Task: estimate the PBEsol on r²SCAN geometries result for the model's 16 Hf atoms bonded to six O in the amorphous HfO2 in a stack of amorphous HfO2 sandwiched between TaN(001) electrodes with 4.8 additional O atoms/nm² (remark: atoms' shifts narrowly missed their lab check; one small model of the interface; the stack has a lower, rebuilt form; the shift's zero is unsure by a few tenths of an eV; the frozen core made Hf's shifts 21% too large in test molecules).
Answer: average initial-state Hf 4f chemical shift referenced to the mean peak position in amorphous HfO2 between 3 and 5.5 Å from the metal 0.03 eV, minimum initial-state Hf 4f core-level shift relative to the mean line in amorphous HfO2 3 to 5.5 Å from the metal -0.70 eV and maximum initial-state ΔEB(Hf 4f) relative to the mean EB at 3–5.5 Å from the metal in amorphous HfO2 0.31 eV

Task: estimate the PBEsol on HSE06 geometries result for the model's 19 Hf atoms bonded to six O in the amorphous HfO2 in a stack of HfO2 on (110)-oriented GaAs (remark: atoms' shifts narrowly missed their lab check; one small model of the interface; the frozen core made Hf's shifts 21% too large in test molecules).
Answer: mean Hf 4f chemical shift (initial state) from the average binding energy in the bulk-like region of the amorphous HfO2 0.01 eV, minimum Hf 4f binding-energy shift in the initial-state approximation, referenced to the mean line inside the amorphous HfO2 layer -0.33 eV and maximum Hf 4f binding-energy shift in the initial-state approximation, referenced to the mean in the amorphous HfO2 interior 0.72 eV